compound	system	method	remark	relative polar displacement (film center/bulk, along P_bulk) [%]	in-plane cation–anion polar displacement magnitude δ∥ at the film center [Å]	surface-normal component of the polar displacement at mid-thickness (cations vs. anions, toward the positive face) [Å]
a free-standing (111) film of 5 cation layers cut from polar orthorhombic (Pca21) ZrO2	polar axis c, with 2 H2O taken up on each face per 46 Å² cell	r2SCAN+rVV10	not checked against measurements; it may have no barrier to the lower form; only metastable	66	0.194	0.058
unsupported 5-cation-layer (111) slab cleaved from ferroelectric o-Hf₀.₅Zr₀.₅O₂ (Pca21)	polar axis c, Hf and Zr in alternate planes, at +3% biaxial strain, with 1 × (OH⁻ added on the positive face and H⁺ added on the negative face) per 48 Å² cell	r2SCAN+rVV10	not checked against measurements	112	0.224	0.158